Calculated properties

Ni2TlIn2 in P-3m1; r2SCAN; calculated band gap: 0.00 eV
CaY2Se4 in Cmmm; r2SCAN+rVV10; net moment: 0.00 μB/atom
zirconium nitride iodide (ZrNI) in #40; r2SCAN+rVV10; volume: 25.3 Å³/atom
As2TcTi in #26; phonons alone in r2SCAN, at 300 K; mean free path of electrons at 300 K in r2SCAN: 2.1 nm
HfTaTe in #129; r2SCAN; root-mean-square Fermi velocity: 3.69 10⁵ m/s; difference between the highest and the lowest plasma frequency in r2SCAN: 1.90 eV
In2LiTcZr2 in #123; PBEsol; volume: 19.0 Å³/atom
Cd4IP5 in #82; r2SCAN; volume: 25.1 Å³/atom
AgCl6Sb in #148; HSE06; calculated band gap: 2.15 eV
PdHfTe2 in P3m1; derived from perturbation theory for the dielectric response (r2SCAN); largest principal refractive index: 3.55; mean Born charge of Pd: -1.49 e
Na4O(O2) in C2/m; HSE06; calculated band gap: 3.78 eV
Br6Cl2PbSc2 in #3; r2SCAN (remark: without LO-TO splitting); top optical phonon: 315 cm-1
Cs3LaI4Br2 in P-4; r2SCAN; net moment: 0.00 μB/atom
I5InLi4 in #87; r2SCAN+rVV10; density-of-states mass of the electrons: 1.16 mₑ; electron mass in the lightest direction: 0.17 mₑ; electron mass in the heaviest direction: 0.85 mₑ; electrons' distance to the next band at their edge: 0.35 eV; density-of-states mass of the holes: 1.81 mₑ; hole mass in the lightest direction: 0.14 mₑ
Cl6NbTl in #148, temperature: 300, bands: hse06, carriers: holes, doping: 19; strained cells' levels (r2SCAN, without spin-orbit coupling); holes' deformation potential: 0.8 eV
Fr2O3Pb2 in #199; r2SCAN+rVV10; volume: 27.3 Å³/atom
lithium zinc orthogermanate (Li2ZnGeO4) in #7; HSE06; calculated least direct gap: 5.12 eV